Computed values

zinc-blende BP in F-43m, interstitial Na atom (Naᵢ) by DD-RSH-CAM (remark: a lower state may be missing; this method missed its lab check) => highest stable charge 1 e, lowest stable charge 0.00 e
free-standing Hf₀.₅Zr₀.₅O₂ slab (parent phase: polar orthorhombic Pca21, orientation: (001), cation layers: 6), polar axis c, Hf and Zr in alternate planes, bare, faces named by its polarization as cut by PBEsol on r2SCAN+rVV10 geometries (remark: not checked against measurements) => energy of the crystal that it was cut from relative to the bulk monoclinic (P21/c) phase 55.8 meV per cation
Ta(N(CH3)2)3N adsorbed on N-terminated ε-TaN(10-11) by rev-vdW-DF2 => net Bader charge on the adsorbate -0.63 e, work function change on adsorption (one adsorbate per 1.96 nm²) -0.71 eV, highest harmonic wavenumber of the adsorbate 3029 cm-1
aqueous Si-N bond scission in Si(NHSiH₃)₃-NH₂ (a cluster representing silicon nitride) by HF in the presence of H₃O⁺, 3 further explicit waters, etchant at 1 mol/L, its parts already together, associative path by B3LYP-D4/C-PCM (remark: this method missed its lab check; ωB97M-V's Si-N barriers are far below those from measured etch rates) => Gibbs energy rise at 25 °C (between the two points that set ωB97M-V's barrier) 32.0 kJ/mol
Si dangling bond (backed by one Ge, one O and one Si) near the interface of HfO₂/SiO₂ on Si₀.₅Ge₀.₅(001) strained to Si, 0.4 Å into the Si0.5Ge0.5 from interface 4, the lower (001) face of Si0.5Ge0.5 against SiO2 by HSE06 (remark: one site in one model) => net spin moment (charge state -1) 0.00 μB, length of the Si atom's shortest bond, to O (charge state -1) 1.695 Å, intrinsic atomic orbital (IAO) charge of the Si atom (charge state -1) 0.24 e
Mg and W co-doped wurtzite GaN (37.5% and 12.5% of cation sites, respectively), stress-free, one quasi-random Ga24Mg18W6N48 cell by r2SCAN+rVV10 => volume per cation site 24.43 Å³, c/a ratio 1.574, mean internal parameter u 0.3900
thiophene adsorbed on amorphous Si3N4 with 4.3 NH2 and 4.3 NH per nm², coverage 0.86 per nm², intact by r2SCAN+rVV10 (remark: not checked against measurements; one small patch, and a learned potential made the glass; the surface is metastable, as it has a lower form) => adsorption energy (negative if bound) -0.55 eV
bixbyite In2O3 in Ia-3, Sn on In's site, S6-symmetric In site, charge +1, no free-carrier scattering by PBEsol (partly with r2SCAN force constants) + T-matrix and Boltzmann transport (remark: the same calculation in r2SCAN missed its lab check on dopants that give free carriers; the defect's scattering is probably a little low) => threshold defect concentration (lowering the lattice thermal conductivity at 300 K by 10%) 9.8e+20 cm⁻³